First-principles data

Q: What does harmonic transition-state theory on rev-vdW-DF2 give for the reaction Ti(C6H6)* → Ti(cyclo[CCHCHCHCHCH])* + H* on Si/Ti-terminated Ti5Si3(0001) (remark: this method missed its lab check on barriers; the program warned about an electronic state)?
A: The log10 of the forward rate constant in s⁻¹ at 200 °C is 6.0, the log10 of the forward rate constant in s⁻¹ at 300 °C is 7.3, the log10 of the forward rate constant in s⁻¹ at 400 °C is 8.3 and the log10 of the backward rate constant in site⁻¹ s⁻¹ at 300 °C and unit coverages is -0.2.

Task: estimate the r2SCAN ΔSCF on r2SCAN+rVV10 geometries result for a surface Si atom (bonded to O and 2 Si, and to C of the adsorbate; 1.4 Å below the adsorbate-free surface's top heavy atom) beside reacted C2H2 (inserted into a surface Si-Si bond) on Si(100)-2×1 surface saturated with H–Si–Si–OH dimers, all oriented the same way within a row (coverage 0.85 per nm²) (remark: the surface is metastable, as it has a lower form; other products may be lower).
Answer: Si 2p3/2 core-level binding energy (CLBE, from the surface's pre-adsorption vacuum level, aligned to one measured peak) 104.71 eV, silicon 2p3/2 core-electron binding energy shift (ΔCEBE) from the same level in the substrate 1.14 eV, initial-state term of ΔEB(Si 2p3/2) relative to the substrate line 0.51 eV and relaxation contribution to the Si 2p3/2 chemical shift with respect to the substrate peak 0.63 eV

Task: estimate the LDA result for monolayer AlS (GaSe type) on monolayer PtS₂, antiparallel-stacked, AbC AccA (sites lettered from the bottom, anions in capitals, strained to a common lattice) (remark: not checked against measurements).
Answer: VB edge position relative to E_vac on the upper side -5.885 eV and conduction-band minimum (CBM) measured from the upper-surface vacuum level -4.421 eV

Task: estimate the TASK on r2SCAN geometries result for GaSb (F-43m) with Te on 1.56% of the Sb sites (2.7×10²⁰ cm⁻³) (periodic array of neutral dopants, at the undoped r2SCAN+rVV10 lattice, no spin-orbit coupling) (remark: the same calculation in HSE06 missed its lab check).
Answer: computed energy gap change due to doping, between the band edges of host character -0.035 eV

Task: estimate the RPBE//rev-vdW-DF2 result for H₂ adsorbed on Mo(321) with a precoverage of 1.8 C₆H₆ nm⁻² (1.67 nm² cell) (remark: the same calculation in rev-vdW-DF2 missed its lab check on clean surfaces; it may split as it lands; the clean surface's cell may differ in width).
Answer: ΔE_ads relative to the clean surface (positive = weaker adsorption) 0.24 eV

Task: estimate the HSE06 ΔSCF result for a Hf atom (bonded to 6 O at 1.95 to 2.40 Å and 1 F at 2.43 Å; bonded to the added F; 2.2 Å into the amorphous HfO2 from the interface) at a Ge dangling bond (backed by three Ge) with added F (charge 0; at the interface) in a stack of HfO₂ on (001) germanium (remark: atoms' shifts narrowly missed their lab check; one small model of the interface; the frozen core made Hf's shifts 21% too large in test molecules).
Answer: ΔBE(Hf 4f) vs. the interior mean of defect-free amorphous HfO₂ 0.64 eV

Task: estimate the ωB97M-V/SMD//B3LYP-D4 result for the aqueous cleavage of the Si-N bond of Si(CH3)2(NH2)-NHSiH3 (a cluster model of SiCN) by H2F3⁻ (3 further explicit waters, etchant at 1 mol/L, an alternative to the lowest path found, associative path) (remark: this method missed its lab check; ωB97M-V's Si-N barriers are far below those from measured etch rates).
Answer: Gibbs energy of activation at 25 °C taken as the largest increase from the reactants or any preceding minimum 55.8 kJ mol⁻¹

Q: What does r2SCAN with half a core hole give for a hydroxyl's O at interstitial H (charge +1) in amorphous In-Ga-Zn oxide (In:Ga:Zn = 1:3:2) (remark: such values missed their lab check; a learned potential made the glass; some sites include a lasting rearrangement of the glass)?
A: The min E_centroid across 35 sites for O K-edge XAS (528–548 eV, 1 eV broadening, calibrated on the measured ZnO peak) is 539.58 eV, the center of gravity of the O K-edge absorption spectrum between 528 and 548 eV (broadened by 1 eV, calibrated against the measured peak of ZnO, highest of 35 sites) is 540.84 eV, the 1σ width of the distribution of O K-edge spectral centroids over 35 absorbing sites is 0.30 eV, the O K-edge XAS centroid (528–548 eV, 1 eV broadening, calibrated to the measured ZnO peak, averaged over the 3 O sites bonded to 2 Ga) is 540.40 eV, the O K-edge XAS centroid (528–548 eV, 1 eV broadening, calibrated to the measured ZnO peak), averaged over the 5 sites bonded to 1 Ga and 1 Zn is 540.23 eV and the O K-edge XAS centroid (528–548 eV, 1 eV broadening, calibrated to the measured ZnO peak), averaged over the 3 sites bonded to 1 Ga and 2 Zn is 540.44 eV.

Q: What does DD-r2SCAN + one-dimensional multiphonon theory with HSE06 coupling give for Si on Al's site next to a vacancy of N in wurtzite AlN (P63mc) (net spin 1 μB at charge +3 and 0 μB at charge +2, in a metastable form at charge +3) (remark: one charge is never the lowest (negative U); the pair isn't bound at some charges; the repulsion is overstated; such values missed their lab check badly, and real capture can be far faster)?
A: The direct non-radiative multiphonon capture cross-section for holes at room temperature, defect initially in charge state +2 is 8.1e-22 cm².

Task: estimate the r2SCAN result for PtAl2 (Fm-3m) (fluorite-type structure, under a constant hydrostatic pressure of 8 GPa, in shear on (001) along [110], other stresses relaxed, stress and strain counted from the hydrostatic state) (remark: past the first instability in r2SCAN).
Answer: d(Al–Al) (most elongated Al–Al bond, shear strain γ = 30.5%) 3.539 Å, d(Al–Al) (most elongated Al–Al bond, shear strain γ = 31.5%) 3.569 Å and d(Al–Al) (most elongated Al–Al bond, shear strain γ = 32.4%) 3.615 Å

Q: What does PBEsol give for randomly placed Co atoms on Cu sites in copper dialuminide (I4/mcm, No. 140) (11.9 per 100 lattice sites, or 36% of the Cu sites)?
A: The rms displacement u_rms of atoms from their lattice sites is 0.09 Å and the greatest principal strain in any simulation cell with respect to the perfect crystal of equal volume, uncertain by ≤2 points is 0.4 %.

Task: estimate the r2SCAN with semicore states result for an O atom (bonded to 3 Ga at 1.90 to 1.92 Å) in amorphous In-Ga oxide (In:Ga = 1:5) (defect-free, quenched sample 5) (remark: such values missed their lab check; a learned potential made the glass).
Answer: ¹⁷O quadrupolar coupling constant C_Q 5.28 MHz

Task: estimate the r2SCAN ΔSCF result for a Ga atom (with a share of the trapped electrons; neighbours O at 1.93, 1.94 and 1.96 Å; nearest metal Ga at 2.58 Å; 3.93 Å from the defect) at interstitial H (charge -1; as a hydroxyl; nearest metals Ga at 2.5 Å, Zn at 2.5 Å, Zn at 2.5 Å, Ga at 3.0 Å and Ga at 3.0 Å) in amorphous ternary oxide containing gallium and zinc in a mole ratio of 2 to 1 (remark: not checked against measurements; a learned potential made the glass; metals trap two of the electrons; includes a lasting rearrangement of the glass; without the cell's charged background, about 0.2 eV higher per unit of positive charge).
Answer: Ga 2p core-level shift (CLS) from the mean Ga binding energy in the pristine film 0.01 eV

Q: What does CCSD(T)//ωB97X-D3(BJ) give for TaHI₄ + H₂ → TaH₂I₃ + HI (gas-phase protonolysis) (remark: the same calculation in ωB97M-V missed its lab check on transition metals' reaction enthalpies)?
A: The 298 K reaction enthalpy is 126.4 kJ mol⁻¹.

Q: What does DD-r2SCAN give for the Ti_Hf–B_Si complex in zircon-type hafnium(IV) silicate (in its lowest form at each charge) (remark: the pair may not be bound; the supercell may bias an open shell's anisotropy; not checked against measurements)?
A: The ∂E^f/∂ε_biax, (001) plane, tensile ε > 0, q = -2, EF = VBM is 82 meV/%, the minimum ∂E_form/∂ε over orientations, uniaxial tension along [100] with lateral relaxation, charge state -2, Fermi level at Ev is 32 meV/% and the maximum strain derivative of the defect formation energy over orientations, uniaxial tension along [100], charge state -2, Fermi level at the VBM is 46 meV/%.

Task: estimate the ωB97X-D3(BJ) result for the transition state of the gas-phase oxidative addition Ru(C2H5)Cp(CO) + HF → RuH(C2H5)CpF(CO) (singlet path).
Answer: abs(ν_imag) 1039 cm^-1 and Hirshfeld charge of the first reactant fragment 0.22 e